Simulation summary

Formula, Case, Functional, Remark, Result
a-In–Ga–Zn–O with cation ratio In:Ga:Zn = 2:1:2, nearest metal to an H on metal at an O vacancy holding two H (charge 0), LAK on r2SCAN geometries, "such values missed their lab check, which had only other elements; a learned potential made the glass; some sites include a lasting rearrangement of the glass", "average absolute ¹¹⁵In quadrupole coupling constant C_Q over 4 sites occupied by In 255 MHz; unsigned quadrupolar coupling C_Q of the ¹¹⁵In nucleus, lowest value among 4 sites where the species is In 113 MHz; ¹¹⁵In C_Q magnitude (max. of 4 In sites) 465 MHz; variability (1 SD) in the magnitude of the ¹¹⁵In QCC (C_Q) across 4 In-occupied sites 149 MHz"
a-In–Ga–Zn–O with cation ratio In:Ga:Zn = 5:1:6, metal with a share of the trapped electrons at interstitial H (charge -1; with two electrons trapped on metals), HSE06 on r2SCAN geometries, "such values missed their lab check, which had only other elements; a learned potential made the glass; most sites may ionize in a larger cell; some sites aren't minima in HSE06; most sites include a lasting rearrangement of the glass; most sites are probably less stable than at charge +1", "average absolute ¹¹⁵In quadrupole coupling constant C_Q over 17 sites occupied by In 325 MHz; unsigned quadrupolar coupling C_Q of the ¹¹⁵In nucleus, lowest value among 17 sites where the species is In 175 MHz; ¹¹⁵In C_Q magnitude (max. of 17 In sites) 424 MHz; variability (1 SD) in the magnitude of the ¹¹⁵In QCC (C_Q) across 17 In-occupied sites 62 MHz; mean abs(C_Q) of ¹¹⁵In bonded to 3 O (9 sites) 342 MHz; mean abs(C_Q) of ¹¹⁵In bonded to 4 O (8 sites) 306 MHz"
amorphous InGaZnO₄ with a low mass density of 5.24 g cm⁻³, metal atom (of those within 4 Å) whose 1s level changes most at interstitial H (charge +1), DFT-r2SCAN, "such values missed their lab check, which had only other elements; a learned potential made the glass; some sites include a lasting rearrangement of the glass", "average absolute ¹¹⁵In quadrupole coupling constant C_Q over 6 sites occupied by In 228 MHz; unsigned quadrupolar coupling C_Q of the ¹¹⁵In nucleus, lowest value among 6 sites where the species is In 147 MHz; ¹¹⁵In C_Q magnitude (max. of 6 In sites) 255 MHz; variability (1 SD) in the magnitude of the ¹¹⁵In QCC (C_Q) across 6 In-occupied sites 40 MHz"
a-In–Ga–Zn–O with cation ratio In:Ga:Zn = 2:1:3, metal atom (of those within 4 Å) whose 1s level changes most at interstitial H (charge +1), DFT-r2SCAN, "such values missed their lab check, which had only other elements; a learned potential made the glass", "average absolute ¹¹⁵In quadrupole coupling constant C_Q over 4 sites occupied by In 189 MHz; unsigned quadrupolar coupling C_Q of the ¹¹⁵In nucleus, lowest value among 4 sites where the species is In 33 MHz; ¹¹⁵In C_Q magnitude (max. of 4 In sites) 290 MHz; variability (1 SD) in the magnitude of the ¹¹⁵In QCC (C_Q) across 4 In-occupied sites 115 MHz"